Calculated properties

SrSb2O6(10-11) covered by Ca2Al2O5(010)
functional: r2SCAN+rVV10
work of separation: 1.90 J/m^2
shortest interatomic distance across the interface: 1.86 Å
potential step due to the interface dipole: 0.486 eV

Pbcn W2C(101) on F-43m BAs(111)A, fit 3
functional: r2SCAN+rVV10
remark: this method failed a lab check: work of separation
work of separation: 3.72 J/m^2

monolayer WSi2N4 on graphite
functional: r2SCAN+rVV10
unrelaxed interfacial cleavage energy: 0.365 J/m^2
equilibrium interlayer distance deq: 3.29 Å
WF of the contact: 4.31 eV
VL shift on addition of the two-dimensional layer: 0.145 eV

trigonal GeO2(10-11) covered by ZnF2(100)
functional: r2SCAN+rVV10
shortest interatomic distance across the interface: 1.76 Å

Ga0.1875In0.8125As/Al0.625Ga0.375As0.4375Sb0.5625, (001) orientation, at the in-plane lattice constant of In0.75Al0.25As
functional: HSE06 + SOC
conduction band step from Ga0.1875In0.8125As to Al0.625Ga0.375As0.4375Sb0.5625: 1.15 eV
valence band step from Al0.625Ga0.375As0.4375Sb0.5625 to Ga0.1875In0.8125As: -0.157 eV
calculated band gap Eg of Ga0.1875In0.8125As: 0.406 eV
calculated band gap Eg of Al0.625Ga0.375As0.4375Sb0.5625: 1.40 eV

VS2/α-In2Se3 monolayer (tetrahedral In down) junction
functional: r2SCAN+rVV10
unrelaxed interfacial cleavage energy: 0.260 J/m^2
equilibrium interlayer distance deq: 3.33 Å
WF of the contact: 5.68 eV
VL shift on addition of the two-dimensional layer: 0.941 eV

KZnF3(100) covered by RuAl(110)
functional: r2SCAN+rVV10
remark: this method failed a lab check: work of separation
work of separation: 1.06 J/m^2

MgF2(110) on a hexagonal CdS(11-20) substrate, lattice match 2
functional: r2SCAN+rVV10 with HSE06 band edges
valence band step from CdS to MgF2: -4.20 eV
conduction band step from CdS to MgF2: 3.24 eV

TiO2(100) (P4_2/mnm) on a SnO2(110) substrate, lattice match 2
functional: r2SCAN+rVV10 with HSE06 band edges
valence band step from SnO2 to TiO2: 0.706 eV
conduction band step from SnO2 to TiO2: 1.23 eV

P63/mmc TaS2(0001) on P6/mmm NbB2(10-11)
functional: r2SCAN+rVV10
work of separation: 1.33 J/m^2
shortest interatomic distance across the interface: 2.02 Å
ΔΦ (TaS2 relative to NbB2): 1.68 eV

Mg2HfN2 [P-3m1, No. 164]
functional: vdW-DF-cx
cell volume per atom: 13.4 A^3/atom

cubic ZnS(110) covered by Al(110)
functional: r2SCAN+rVV10
shortest interatomic distance across the interface: 2.31 Å
potential step due to the interface dipole: -0.387 eV